H2O adsorbed on Ru(0001) precovered with 2.9 tmm per nm², 1.02 nm² cell, tmm: trimethylenemethane
functional: rev-vdW-DF2
remark: this method missed its lab check on clean surfaces
adsorption energy E_ads (negative = bound): -0.18 eV

Nb/h-BN free-standing monolayer with a pentagon-heptagon grain boundary, tilt angle 21.8°, homoelemental N-N bonds (one Nb atom)
functional: rev-vdW-DF2 on r²SCAN+rVV10 geometries
remark: the same calculation in r2SCAN+rVV10 missed its lab check; the highest hop lies on one face, not in the crossing
energy of the transition state for crossing the sheet, with the free atom as zero: -0.25 eV
transition-state energy for passing through the sheet, relative to an adatom on the pristine sheet: 0.78 eV

Sr-doped polar orthorhombic ZrO2 (Pca2₁) with Sr on 6.25% of cation sites and charge-compensating vacancies on 3.12% of O sites, ε = +2% (biaxial), (001) film, Zr30Sr2O62 SQS supercell, uniform P reversal along the tetragonal-mediated path
functional: HSE06 on r²SCAN+rVV10 geometries
remark: not checked against measurements; the tetragonal structure is distorted; the reversed state isn't stable
ΔE‡ to reach the t phase: 13.6 meV per formula unit

aluminum nitride, Zn_{Al}–Zn_{Al}, 0 charge state, spin-1, near-Cs symmetry
functional: r²SCAN on HSE06 geometries
remark: sensitive to the k-mesh
spin population summed over all Al atoms: 0.01 electrons
spin population summed over all N atoms: 1.87 electrons
spin population summed over all Zn atoms: 0.12 electrons

adsorbed Zn(C2H5)2 on Mo(110) with preadsorbed C2H5 at 3.6 per nm², cell cross-section 1.12 nm^2
functional: rev-vdW-DF2
remark: the layer rearranges into a higher form than its reference, and a lower one may exist; an adsorbed state may be short-lived
change in surface work function after adsorption: 0.36 eV

SnS-type PbSnSSe monolayer with Sn and Se on top and Pb and S on the bottom, initialized with a polar distortion and relaxed
functional: r²SCAN
remark: not checked against measurements
armchair-direction cell parameter: 4.357 angstrom
in-plane lattice constant along zigzag: 4.220 angstrom
geometric thickness (between the outermost planes of atomic centers): 2.85 angstrom
off-centre shift of the cations in the armchair direction: 0.265 angstrom
in-plane 2D polarization: 214 pC/m
V(top vacuum) − V(bottom vacuum): -0.789 V

In on Hf's site near the interface of amorphous HfO2 on amorphous InGa3Zn2O8, 0.4 Å into the amorphous HfO2 from interface 1, at a site bonded to 6 O
functional: HISS
remark: one site in one model; involves a charge at which the stack's own anions bond to each other; not converged with the cell's size; the same calculation in HSE06 missed its lab check
U_eff = E(q+1) + E(q−1) − 2E(q) at q = 0: -0.80 eV

OH-terminated amorphous SiO2 (4.1 OH nm⁻²), reaction O-H* + O-Mg(OH)* → (O)2Mg* + H2O (condensation; following O-H* + MgCp2 → O-Mg(C5H5)* + CpH and then O-Mg(C5H5)* + H2O → O-Mg(OH)* + CpH; the grafted Mg is bonded to one O and two OH of the surface), slab area 1.45 nm² per cell
functional: r²SCAN+rVV10
remark: one patch of a glass that a learned potential made; the starting surface has a lower form
highest occupied level of the slab relative to the vacuum level before the reaction: -7.21 eV
E_LUMO of the slab vs. vacuum (before the step): -1.71 eV
outward dipole change Δμ per cell (TS − initial surface): 0.16 e Å